Compound  Symmetry  System  Functional  Remark  Result  measured
BaMg2N2  P2/m, No. 10  -  PET-OMAD-S (machine-learned potential)  without LO-TO splitting  highest Γ-point phonon frequency 650 1/cm  -
Sb4Se3Te3  Pm, No. 6  -  PBE+D3(BJ)  -  hole conductivity effective mass (directional harmonic mean) 0.386 m_0  -
Mg2ZnCl6  -  sheet  DFT (LDA)  -  conduction band minimum below the vacuum level 3.19 eV  -
Si9C  Imm2, No. 44  -  DFT-PBEsol  -  lowest optical-branch frequency at the BZ center (negative for an imaginary mode) 115.8 1/cm  -
CdZn4S4Te  R3m, No. 160  -  PET-OMAD-S+D3(BJ) (machine-learned potential)  -  c44 19.13 GPa  -
SrGeTeS6 (11-20)  P312, No. 149  6.3 Å thick  DFT (r2SCAN)  doubtful: the cells may differ in a second way, such as a distortion that only some of them made, so their differences needn't come from the stated change  VBM depth below vacuum 6.63 eV  -
HfNbN2  P-6m2, No. 187  -  DFT-PBEsol  -  average DOS within approximately ±0.4 eV of the Fermi level 0.347 states/eV per atom  -
rock salt AgCl  -  -  GFN1-xTB (tight binding)  -  polycrystalline longitudinal sound velocity 3.703 km s⁻¹; shear sound speed (polycrystalline) 1.276 km s⁻¹; elastic-constant Debye temperature T_D 154.9 K  longitudinal speed of sound 3.114 km/s (rock salt, 295 K, Hill average of single-crystal elastic constants, ultrasonic pulse), transverse speed of sound 1.206 km/s (rock salt, 300 K, Hill average of single-crystal constants, ultrasonic pulse), Debye temperature 180 K (calorimetric, Debye fit near T = 0.3 theta)